DFT results

wurtzite ZnO(0001) with a bridging hydroxyl coverage of 5.6 OH/nm², reaction O-H* + Zr(NMe2)4 → O-Zr(NMe2)3* + HNMe2 (first ligand exchange), in-plane supercell area 1.08 nm²
functional: r2SCAN+rVV10
remark: other bonds change too; the polar slab has an unscreened field
ZPE(TS) − ZPE(initial state of the path): -0.08 eV
zero-point energy correction to the transition-state energy relative to the separated reactants: -0.07 eV
zero-point energy correction to the reaction energy from the separated reactants to the separated products: 0.05 eV

gaseous TaH⁻, anion of: tantalum monohydride
functional: ωB97M-V//ωB97X-D3(BJ)
spin multiplicity of the ground state: 4

SiMe3(NMe2) adsorbed on a free monolayer of WSe2, 0.66 intact molecules per nm²
functional: rev-vdW-DF2//r2SCAN+rVV10
remark: not checked against measurements
adsorption energy (negative if bound): -0.50 eV

a-In-Ga-Zn-O (In:Ga:Zn = 1:1:4) containing an H_i defect, charge -1, with H bonded to Zn at 1.86 Å, In at 1.91 Å, Zn at 2.17 Å, and 2.52 Å from the nearest O
functional: r2SCAN
remark: a learned potential made the glass; this method's wavenumbers just missed their lab check
ω_max of H (harmonic): 1274 cm-1
net Bader charge of H: -0.47 e

bare W(110), reaction [C3H8N]* + Hf(NMe2)4 → NMe2* + [C3H8N]Hf(NMe2)3* (Hf(NMe2)4 = tetrakis(dimethylamido)hafnium) at a full inhibitor layer of trimethylamine (bound by NMe3 → C3H8N* + ½ H2; 3.4 per nm²), 1.48 nm² cell
functional: r2SCAN+rVV10
remark: not checked against measurements; a structure isn't fully relaxed; from a constrained structure, not a true saddle
E_TS relative to the separated reactants: 1.85 eV
energy barrier with respect to the adsorbed state: 2.60 eV

non-crystalline HfO₂ with 6.7 surface OH groups per square nanometer, reaction O-H* + MoO2Cl2 → O-MoO2Cl* + HCl at a full inhibitor layer of butanethiol (bound by BuSH + OH* → C4H9S* + H2O; 3.3 per nm²), less one molecule per cell,, supercell area 1.19 nm², p_gas = 10 Pa
functional: transition-state theory on ωB97M-V//r2SCAN+rVV10
remark: not checked against measurements; one patch of a glass that a learned potential made; with estimated vibrations
Arrhenius parameter E_a for the rate constant from the adsorbed state at 400 °C: 0.59 eV
log10 of the surface reaction rate constant relative to the adsorbed state, k in s⁻¹, T = 400 °C: 8.8
decadic logarithm of the reverse reaction rate constant, k in s⁻¹, at 400 °C: 11.0
log10 of the fraction of impinging molecules that react at 400 °C: -0.4

hydroxylated α-cristobalite SiO₂(101) (4.9 OH/nm², single silanols), etch step (*O)HfF3 + HF(g) + H2O(g) → *OH + HfF4(g) + H2O(g) (HF breaking the last Hf-O back bond, with H2O as the proton's relay; once the site has reacted with 2 HF; Hf in place of the reacting Si atom; the site also has a dative bond to *OH), A_cell = 1.63 nm²
functional: RPBE//r2SCAN+rVV10
remark: r2SCAN+rVV10 missed its lab check on barriers; a barrierless path may exist; a higher saddle may lie on the way; the reference surface relaxed to a lower form; the saddle covers only a later part of the step
E_a from the start of the path: 0.83 eV
TS energy relative to isolated reactants: 0.38 eV
ΔE_overall (maximum of later-state minus earlier-state energy, incl. desorption): 1.07 eV

hydroxylated TiO₂ (anatase) (001), 4.7 terminal OH/nm^2, reaction O-Ti(OiPr)3* + H2O → O-Ti(OH)(OiPr)2* + iPrOH (co-reactant's ligand exchange; following O-H* + Ti(OiPr)4 → O-Ti(OiPr)3* + iPrOH; the grafted Ti is bonded to one O and one OH of the surface), in-plane supercell area 1.28 nm²
functional: r2SCAN+rVV10
remark: not checked against measurements
adsorption energy of the reactant before it reacts (negative values mean binding): -0.65 eV
reaction energy at the most stable site found, from separated reactants to separated products: -0.03 eV

gas-phase reaction Nb(CH3)3Cl2 → Nb(CH2)(CH3)Cl2 + CH4
functional: optB88-vdW//PBE0-D3(BJ)
remark: not checked against measurements
molar reaction enthalpy at 298 K: 33.8 kJ/mol

an isolated pair of neutral V and Se atoms, lowest electronic state found, head-on collision, by centre-of-mass energy
functional: scalar-relativistic PBE0
remark: not checked against measurements
distance of closest approach at 1000 eV: 0.543 Å
distance of closest approach at 3000 eV: 0.3809 Å

Ru (0001), bare, reaction Hf(NMe2)4 → Hf(NMe2)3* + NMe2* (Hf(NMe2)4 = tetrakis(dimethylamido)hafnium) at a full inhibitor layer of benzaldehyde (bound by benzaldehyde → C7H5O* + ½ H2; 2.5 per nm²), less one molecule per cell,, supercell area 1.57 nm², p_gas = 10 Pa
functional: transition-state theory on rev-vdW-DF2//r2SCAN+rVV10
remark: not checked against measurements; the inhibitors move aside, over an unknown barrier; with estimated vibrations
log10(net TOF / s⁻¹) at 150 °C, without competing reactions: -14.7
log10(net TOF / s⁻¹) at 250 °C, without competing reactions: -13.2
log10(net TOF / s⁻¹) at 350 °C, without competing reactions: -12.1

the reaction cyclo[CH2CHCHCHCHCH]* → C6H6* + H* on Rh(111)
functional: harmonic transition-state theory on rev-vdW-DF2
remark: this method missed its lab check on barriers
200 °C forward rate constant, log10(k/s⁻¹): 10.4
300 °C forward rate constant, log10(k/s⁻¹): 10.8
400 °C forward rate constant, log10(k/s⁻¹): 11.2
log10 of the reverse rate constant in s⁻¹ at 300 °C, per site at unit coverages: 4.7

silicon-I, N in an interstitial position complexed with O in an interstitial position, charge 0, spin 1/2, about Cs symmetry, nucleus: Si with 4 Si at 2.34 to 2.36 Å, 3.78 Å from the atom with the most spin, mean of 2 alike
functional: HSE06
remark: this charge is never the stable one; the isotropic part lacks core polarization
weakest principal silicon-29 hyperfine coupling: -22.4 MHz
²⁹Si A-tensor principal component of second-largest magnitude: -23.1 MHz
²⁹Si HF tensor principal value A_ii (largest in magnitude): -33.1 MHz

atomic C adlayer on Co(0001), slab cell with a surface area of 0.85 nm²
functional: rev-vdW-DF2
remark: not checked against measurements
mean reaction energy per adsorbate for forming the adlayer from CH₄(g) and H₂(g), at 1.2 nm⁻²: 1.84 eV

a single Ru adatom on one layer of pseudomorphic Ir on Cu(111)
functional: PBEsol
remark: not checked against measurements; functionals disagree on its spin; the added element's arrangement is assumed
activation energy for adatom hopping along the easiest direction: 0.487 eV

slab model of the antipolar orthorhombic Pbca Hf₀.₅Zr₀.₅O₂ (210) surface (free-standing, 12 cation layers), indexing cell: 10.0 × 5.2 × 5.1 Å, cation order: alternating Hf/Zr planes, adsorbates: none
functional: r2SCAN+rVV10
remark: not checked against measurements
interlayer spacing between cation layers 7 and 8 (numbered from the surface with the higher vacuum level): 1.546 Å
interlayer spacing between cation layers 8 and 9 (numbered from the surface with the higher vacuum level): 2.093 Å
interlayer spacing between cation layers 9 and 10 (numbered from the surface with the higher vacuum level): 1.488 Å
interlayer spacing between cation layers 10 and 11 (numbered from the surface with the higher vacuum level): 2.228 Å
interlayer spacing between cation layers 11 and 12 (numbered from the surface with the higher vacuum level): 1.286 Å

gaseous SiF2(NCO), name: difluoro(isocyanato)silicon
functional: ωB97M-V//ωB97X-D3(BJ)
Si(3s) character of the hole left by vertical ionisation: 34 %
Si(3p) character of the hole left by vertical ionisation: 31 %
F(2p) character of the hole left by vertical ionisation: 13 %
N(2p) character of the hole left by vertical ionisation: 9 %
O(2p) character of the hole left by vertical ionisation: 4 %
residual weight of the vertically ionized orbital after projecting out the occupied free-atom shells: 6 %

Fe(CO)₂(NO)⁺ → NO⁺ + Fe(CO)₂ (gas phase)
functional: ωB97M-V//ωB97X-D3(BJ)
remark: not checked against measurements; the double hybrid and the other functionals disagree; spin-contaminated
energy of dissociation at 0 K: 4.19 eV

gas-phase dissociative ionization e⁻ + BaMe2 → BaMe⁺ + CH3 + 2 e⁻
functional: B2GP-PLYP-D3(BJ)//ωB97X-D3(BJ)
remark: not checked against measurements
E_th (thermochemical, 0 K): 6.58 eV

gaseous IrBr4⁺, singlet, cation of: iridium tetrabromide
functional: ωB97X-D3(BJ)
distance between the central Ir atom and a coordinating Br atom: 2.279 Å
smallest angle subtended at iridium by two bonded bromine atoms: 109 degrees
maximum Br–Ir–Br valence angle: 110 degrees

gaseous Zn(NEt2)⁺, triplet, cation of: (diethylamido)zinc
functional: ωB97X-D3(BJ)
remark: the ion is at best metastable
zero point energy (ZPE): 3.730 eV

non-crystalline InGaZnO₄ formed by cooling at 270 kelvin per picosecond, Zn atom (with a share of the trapped electrons; neighbours O at 2.02, 2.05 and 2.08 Å; nearest metal Ga at 2.53 Å; 1.82 Å from the defect) at an O vacancy (charge 0; the missing O was bonded to 1 In, 1 Ga and 2 Zn; nearest metals Ga at 1.5 Å, Zn at 1.8 Å, In at 2.3 Å, Zn at 2.6 Å and Ga at 3.4 Å)
functional: HSE06 on r2SCAN geometries
remark: such values missed their lab check; a learned potential made the glass; the structure isn't a minimum in HSE06; includes a lasting rearrangement of the glass; the sign means little, as η is near 1
electric quadrupole interaction constant C_Q(⁶⁷Zn): -13.0 MHz
η_Q: 0.93

amorphous Ta₂O₅ (4.7 OH/nm²) after the reaction Mo(CO)₆ → Mo(CO)₅* + CO, reaction Mo(CO)5* + H2 → Mo(CO)5(H2) (which leaves the surface), in-plane cell area 1.27 nm²
functional: HSE06-D3(BJ)//r2SCAN+rVV10
remark: not checked against measurements; one patch of a glass that a learned potential made; the slab has a lower form
energy barrier with respect to the adsorbed state: 0.77 eV
E_TS relative to the separated reactants: 0.62 eV
ΔE_r for forming the adsorbed products from the non-interacting reactants: 0.25 eV
reaction energy from the separated reactants to the separated products: 1.16 eV
desorption energy of the gaseous by-product: 0.91 eV

the gas-phase ligand exchange Ir(acac)(CO)2 + BH3 → IrH(CO)2 + BH2OC(CH3)(CHC(CH3)(O)), acac: acetylacetonate
functional: transition-state theory with Eckart tunneling on ωB97M-V//ωB97X-D3(BJ)
remark: not checked against measurements; overstated, as the saddle lies below the reactants
base-10 logarithm of the limiting high-pressure rate constant k_∞ in cm³ molecule⁻¹ s⁻¹ at 100 °C: -10.7
base-10 logarithm of the limiting high-pressure rate constant k_∞ in cm³ molecule⁻¹ s⁻¹ at 200 °C: -11.3
base-10 logarithm of the limiting high-pressure rate constant k_∞ in cm³ molecule⁻¹ s⁻¹ at 300 °C: -11.6
base-10 logarithm of the limiting high-pressure rate constant k_∞ in cm³ molecule⁻¹ s⁻¹ at 400 °C: -11.8

nonpolar orthorhombic Pbcn HfO₂ co-doped with 3.12% Y on the cation sublattice and 1.56% F on the anion sublattice, 0 GPa, Hf₃₁YO₆₃F quasirandom supercell, single configuration
functional: HSE06 on r2SCAN+rVV10 geometries
remark: not checked against measurements
offset of the highest occupied level from that of the polar Pca2_1 phase, aligned at the anions: -0.38 eV
CBM relative to the polar Pca21 phase's CBM, anion-aligned: 0.05 eV

an O vacancy near the interface of amorphous SiO2 on amorphous InGaZnO4, 2.2 Å into the amorphous InGaZnO4 from interface 2, at a site bonded to 1 Ga + 2 Zn, Fermi level at the VBM of amorphous InGaZnO4, against O2 molecules
functional: HSE06
remark: one site in one model; the defect moves or rebonds away from this site; not converged with the cell's size; an unsure charge correction; a lower structure may be missing; not checked against measurements
defect formation energy in charge state +2: -1.82 eV

amorphous WO₃ surface bearing 4.1 OH groups per square nanometer, a model of the native oxide on W metal, reaction C4H9S* + H2 → BuSH + H* at a full inhibitor layer of butanethiol (bound by BuSH + OH* → C4H9S* + H2O; 4.1 per nm²), supercell area 1.46 nm², p_gas = 10 Pa
functional: transition-state theory on optB88-vdW//r2SCAN+rVV10
remark: r2SCAN+rVV10 missed its lab check on layers' densities and losses; one patch of a glass that a learned potential made
decadic logarithm of the reverse reaction rate constant, k in s⁻¹, at 250 °C: 7.5
log10(k_des/s⁻¹) of the gaseous product at 250 °C: 12.8
log10 of the fraction of impinging molecules that react at 250 °C: -17.3

(110) NiAl with 1.1 Cl nm⁻² on its terrace, etch step *Al + *Cl → AlCl(g) (the Al is an adatom, and takes Cl from the terrace), 0.92 nm² slab cell
functional: r2SCAN+rVV10
remark: not checked against measurements; a higher saddle may lie on the way
activation energy: 0.12 eV
reverse activation energy from the adsorbed products: 1.35 eV
max_(i<j) (E_j − E_i) along the reaction path, including desorption: 2.86 eV

pseudomorphic V/Ni(110), 2 atomic layers
functional: r2SCAN+rVV10
electron work function: 3.98 eV
shortest bond from the contact layer to a substrate Ni atom: 2.48 Å
first-layer Bader charge per atom: 0.44 e
unsigned Hirshfeld spin moment per atom in the outermost layer: 1.70 μB
surface-layer d-band centre with respect to the Fermi level: 0.67 eV

ruthenium aluminide in Pm-3m, vacancy-mediated Pd diffusion, substituting for Ru, as a complex with a vacant Ru site
functional: PBEsol on r2SCAN geometries
remark: not checked against measurements; activation energies built on it missed their lab check
activation energy for migration in three dimensions: 2.46 eV
maximum saddle-point energy of the dopant-moving jumps, with the lowest dopant–vacancy pair as zero: 2.10 eV

Cl_O in amorphous In-Ga oxide (In:Ga = 1:1), O site, original bond lengths 1.83 Å (Ga), 2.09 Å (In), 2.10 Å (In), Fermi energy at the CBM, relative to ½Cl₂ and ½O₂
functional: HSE06
remark: a learned potential made the glass; not checked against measurements; one site in one model; the ion has left its site, so it's more like an interstitial near a neutral vacancy
formation energy in charge state -1: 3.00 eV

vapor-phase AlCl₂(OSiH₃) splitting into neutral AlCl₂ and SiH₃O fragments
functional: r2SCAN-D4//ωB97X-D3(BJ)
remark: not checked against measurements
ΔE_diss(0 K): 5.41 eV